DFT results

Formula, Symmetry, System, Functional, Remark, Result
adsorbate-free Ru(0001) surface, -, "ordered monolayer of the sulfonic acid C12H26O3S (R-SO3H → RSO3* + ½ H2, R = dodecyl), 4.54 molecules per nm², 2 per cell", rev-vdW-DF2, this kind of calculation missed its lab check; such tilts were far too large, average chain tilt angle with respect to the surface normal 39.5 degrees
Cu, Fm-3m, "Ti-N pair (Ti on Cu's site and interstitial N), 108-site supercell, 4.09 Å apart, sharing 1 host neighbour, N beside 6 Cu", DFT-r2SCAN, -, relaxation volume difference ΔΩ_rel (pair minus sum of isolated defects) -0.1 Å3; largest displacement among the host lattice atoms 0.17 Å; Bader charge on Ti 1.39 e; minimum Ti-Cu distance 2.53 Å; off-centre shift of titanium relative to its lattice site 0.04 Å; Bader charge on N -1.21 e
hydroxylated m-ZrO2(-111) slab with 4.5 bridge-bonded OH per nm² of surface, -, "C atom (in C7H12NOZr; bonded to H, 2 C and Zr; one of 5 alike) of the adsorbed product of the step O-Zr(C5H5)(NMe2)2* + H2O → O-Zr(C5H5)(NMe2)(OH)* + HNMe2 (earlier: ZrCp(NMe2)3 binds at O-H and loses NMe2 as HNMe2), coverage 0.75 per nm²", HSE06 ΔSCF on r²SCAN+rVV10 geometries, not checked against measurements; the product may have lower forms, "core-level C 1s binding-energy shift (relative to C bonded to H, 2 C and Zr in gaseous ZrCp(NMe2)3) -0.38 eV"
gas-phase reaction BMe2(vinyl) → BHMe2 + C2H2, -, -, ωB97M-V//PBE0-D3(BJ), not checked against measurements, "reaction enthalpy at 298 K 198.4 kJ mol⁻¹; ΔrG (298 K, 1 bar) 155 kJ mol⁻¹; ΔrG (500 K, 1 bar) 124 kJ mol⁻¹; ΔrG (700 K, 1 bar) 93 kJ mol⁻¹"
4H-SiC, P63mc, "Ba on C's site, on the 2b site with 4 Si neighbours at a mean 1.88 Å", r²SCAN with HSE06 band edges, -, most positive stable charge 5 e; lowest stable charge state -2 e
electron-impact ion-pair formation from gas-phase Ru(CO)3(OH2) producing Ru(CO)2(OH2)⁻ and CO⁺, -, -, PBE0-D3(BJ)//ωB97X-D3(BJ), not checked against measurements, 0 K thermochemical limit for the reaction 14.85 eV
the reaction Rh(acac)2* → Rh(acac)* + acac* on Rh(211), -, acac: acetylacetonate, harmonic transition-state theory on rev-vdW-DF2, this method missed its lab check on barriers, "log10(kf/s⁻¹) at 200 °C 8.5; log10(kf/s⁻¹) at 300 °C 9.3; log10(kf/s⁻¹) at 400 °C 9.9; log10 of the reverse rate constant in s⁻¹ at 300 °C, per site at unit coverages 6.1"
gas-phase dissociative electron attachment e⁻ + SbH2(SMe) → SbH(SMe)⁻ + H, -, -, r²SCAN-D4//ωB97X-D3(BJ), not checked against measurements, 0 K thermochemical limit for the reaction 1.15 eV
"Y–Ti co-doped polar o-phase HfO2 (Pca2_1) with Y on 6.25% and Ti on 3.12% of cation sites, compensated by vacancies on 1.56% of O sites", -, "stress-free, one quasi-random Hf29Y2TiO63 cell", DFT-HSE06, not checked against measurements, Hill-averaged bulk modulus 198 GPa; shear modulus G (VRH) 104 GPa
amorphous In-Ga-Zn oxide (In:Ga:Zn = 1:2:1), -, "99 O atoms, defect-free, quenched sample 3", r²SCAN with semicore states, such values missed their lab check; a learned potential made the glass, "avg. ¹⁷O QCC magnitude (C_Q, all sites) 4.03 MHz; average absolute nuclear quadrupole coupling constant (C_Q) of ¹⁷O for the 61 sites with 3-fold metal coordination 4.90 MHz; average absolute nuclear quadrupole coupling constant (C_Q) of ¹⁷O for the 38 sites with 4-fold metal coordination 2.64 MHz"
NiAl, Pm-3m, "(5 5 -1) surface, unreconstructed, vicinal to (110), second lowest-energy edge termination in PBEsol at midway chemical potentials, whose least coordinated atom is Ni with 7 neighbours, with 0.5 fewer Al atoms per period than the crystal and its terraces would have", DFT-PBEsol, not checked against measurements, E_vac − EF 4.75 eV
amorphous InGaZnO4, -, "In atom (neighbours O at 2.08, 2.09, 2.10, 2.20 and 2.32 Å; nearest metal In at 3.10 Å; 2.28 Å from the defect) at an O vacancy (charge +1; the missing O was bonded to 1 In, 2 Ga and 1 Zn; nearest metals Ga at 1.8 Å, Zn at 2.1 Å, In at 2.3 Å, Ga at 2.3 Å and Ga at 3.4 Å)", HSE06 on r²SCAN geometries, not checked against measurements; a learned potential made the glass; it may ionize in a larger cell; this method's Ga and In couplings were 30 to 70% too small in two measured radicals; the isotropic part lacks core polarization; this form is never the stable one in HSE06, A_iso(¹¹⁵In) 475 MHz; principal ¹¹⁵In hyperfine coupling constant of least magnitude 459 MHz; ¹¹⁵In hyperfine coupling tensor principal component (intermediate in magnitude) 461 MHz; ¹¹⁵In hyperfine coupling tensor principal component (largest in magnitude) 505 MHz
Na2Si2O5 (amorphous), -, "reaction Si-O + H2O → Si-OH + H-O of one molecule with one Si-O bond, mean over 3 typical bonds", PBE0-D3(BJ) on r²SCAN+rVV10 geometries, "barely checked against measurements; a learned potential made the glass; probably about 0.2 eV too low, to judge by coupled cluster on molecules; the search is unsure in glasses with a metal; at some sites the attacked bond doesn't fully break; includes the molecule's move from another atom, where it may react more easily; at some sites a higher saddle may lie on the way", activation energy Ea from the lowest-energy pre-reaction state at the bond 1.52 eV
2H-MoSe2, -, S-for-Se substitution (S_{Se}), r²SCAN+rVV10 with HSE06 band edges, -, only stable charge state 0.00 e
N on O's site in amorphous In-Ga oxide (In:Ga = 1:5), -, "at an O site originally bonded to Ga at 1.84 Å, Ga at 1.84 Å, Ga at 1.92 Å, Fermi level at the conduction band minimum, against ½N2 and ½O2", DFT-HSE06, "a learned potential made the glass; not checked against measurements, and a related check on crystals missed; a single hole may be bound too weakly; one site in one model", energy required to form the defect in charge state 0 4.29 eV
gaseous WOF4, -, -, ωB97X-D3(BJ), -, net dipole moment 0.39 D
amorphous HfO2 on amorphous In2O3, -, O atom (bonded to 2 In at 2.09 to 2.10 Å and 1 Hf at 2.16 Å; 4.0 Å from the defect's centre; 1.4 Å into the amorphous In2O3 from the interface) at an O vacancy with added 2 F (charge 0; 0.8 Å into the amorphous In2O3 from the interface) in a stack, HSE06 ΔSCF, atoms' shifts narrowly missed their lab check; one small model of the interface, "EB(O 1s, with defect) − EB(O 1s, same atom without defect) -0.49 eV"
Si(CH3)(OH)(ads) → CH3(ads) + SiOH(ads) on W(110), -, -, optB88-vdW//rev-vdW-DF2, not checked against measurements, ΔE of reaction with adsorbates at infinite separation -0.44 eV
decomposition of adsorbed Ta((CH3)3CN)(NH2) to adsorbed Ta(NH2) and (CH3)3CN on the nitrogen-terminated (10-11) surface of ε-TaN, -, -, harmonic transition-state theory on rev-vdW-DF2, this method missed its lab check on barriers, "log10(kf/s⁻¹) at 200 °C 1.2; log10(kf/s⁻¹) at 300 °C 3.3; log10(kf/s⁻¹) at 400 °C 4.8; log10 of the reverse rate constant in s⁻¹ at 300 °C, per site at unit coverages 5.4"
Ca4Pd4Si3, C2/c, "r2SCAN structure, axes b < c < a", DFT-PBEsol, -, average Fermi velocity 3.92 ×10⁵ m/s
reaction HMe-amd* → Me-amd* + H* on Ni/Si-terminated NiSi(111), -, "HMe-amd: N,N'-dimethylacetamidine, Me-amd: N,N'-dimethylacetamidinate", harmonic transition-state theory on optB88-vdW//rev-vdW-DF2, the same calculation in rev-vdW-DF2 missed its lab check on barriers, "log10(kf/s⁻¹) at 200 °C 7.0; log10(kf/s⁻¹) at 300 °C 8.1; log10(kf/s⁻¹) at 400 °C 9.0; log10 of the reverse rate constant in s⁻¹ at 300 °C, per site at unit coverages 3.5; log10 of the reactive sticking coefficient at 300 °C 0.0"
the reaction TaCl2* + H* → TaCl* + HCl* on Si-terminated TaSi2(10-12), -, -, rev-vdW-DF2, -, "length of the breaking Ta-Cl bond in the transition state 3.35 Å; d(Cl–H) at the transition state for the incipient bond 1.48 Å; imaginary frequency of the transition state (magnitude, rigid slab) 221 cm-1; net Bader charge of the adsorbate at the transition state 0.30 e; zero-point energy contribution to the forward activation barrier -0.08 eV"
initially clean Al(111) after adsorption of 1.2 I atoms per nm², -, "removal of one surface atom as AlI(g), 0.83 nm² cell", rev-vdW-DF2//r²SCAN+rVV10, not checked against measurements; an upper bound, "energy cost of removal at the easiest site found, with any ligands abstracted from the surface 2.37 eV"
Ti-doped wurtzite ZnO with Ti on 4.17% of cation sites and charge-compensating vacancies on 4.17% of cation sites, -, "stress-free, one quasi-random Zn44Ti2O48 cell", DFT (LDA), not checked against measurements, a-axis lattice parameter 3.194 Å; lattice constant c 5.143 Å
amorphous indium-gallium oxide (2:1 In:Ga), -, "O atom (bonded to 1 In and 2 Ga; 3.42 Å from the defect) at an O vacancy (charge 0; the missing O was bonded to 1 In and 2 Ga; nearest metals Ga at 2.0 Å, In at 2.1 Å, Ga at 2.3 Å, In at 2.4 Å and In at 3.2 Å)", HSE06 on r²SCAN geometries, such values missed their lab check; a learned potential made the glass, ¹⁷O C_Q -2.68 MHz
a-HfO2 (6.7 OH/nm²), -, "reaction O-H* + MoCl5 → O-MoCl4* + HCl at a full inhibitor layer of butylphosphonic acid (bound by BuPO3H2 + OH* → PC4H10O3* + H2O; 3.3 per nm²), 1.19 nm² cell", HSE06-D3(BJ)//r²SCAN+rVV10, not checked against measurements; one patch of a glass that a learned potential made, "reaction energy to the adsorbed products, relative to the separated reactants -0.64 eV"
zinc blende BN, -, "O-for-N substitution (O_{N}), charge 0, spin 1/2, about Td symmetry, nucleus: B with 4 N at 1.56 to 1.58 Å, 2.49 Å from the atom with the most spin, mean of 12 alike", DD-PBE0 on HSE06 geometries, this charge is never the stable one; may not be the lowest state of this charge; not fully relaxed; the cell is far too small for this state, ¹¹B isotropic HFCC 0.41 MHz; axial part b of the boron-11 hyperfine tensor (where A∥ = a + 2b) 0.34 MHz; ¹¹B quadrupolar coupling constant CQ 0.28 MHz; Voronoi spin population of the atom 0.008 electrons
AlN, P63mc, "ordered alloy with Mn on 1 of 8 Al sites, wurtzite structure, neutral Al7MnN8 cell of symmetry P3m1", RPBE, -, average lattice parameter a referred to the host unit cell 3.170 Å; c_avg (host-cell basis) 5.049 Å
the reaction CH3CCHC(CH3)O* → CH3CCHC(CH2)O* + H* on Mo(110), -, -, harmonic transition-state theory on r²SCAN+rVV10//rev-vdW-DF2, the same calculation in rev-vdW-DF2 missed its lab check on barriers, "log10(kf/s⁻¹) at 200 °C 8.3; log10(kf/s⁻¹) at 300 °C 9.1; log10(kf/s⁻¹) at 400 °C 9.6; log10 of the reverse rate constant in s⁻¹ at 300 °C, per site at unit coverages 2.6"
excess Al atom in non-crystalline Zr61Ni39, -, "relaxed from the largest voids, mean over sites", RPBE on r²SCAN geometries, not checked against measurements; a learned potential made the glass; other atoms move most in some hops, "insertion energy at the transition state of the easiest hop, with respect to bulk Al 0.30 eV"
"Al substituting for Ga, with H added, near the a-Al2O3/a-InGa3Zn2O8 interface", -, 2.1 Å into the amorphous InGa3Zn2O8 from interface 1, HISS, one site in one model; shallow levels aren't counted, lowest-formation-energy charge state across the whole amorphous InGa3Zn2O8 band gap 1 e
amorphous 10:1:1 indium-gallium-zinc oxide, -, "O atom (bonded to 4 In; 2.88 Å from the defect) at an O vacancy (charge 0; the missing O was bonded to 2 In and 1 Zn; nearest metals In at 1.7 Å, In at 1.9 Å, Zn at 2.1 Å, In at 3.4 Å and In at 3.5 Å)", HSE06 on r²SCAN geometries, such values missed their lab check; a learned potential made the glass; it may ionize in a larger cell, ¹⁷O C_Q -0.98 MHz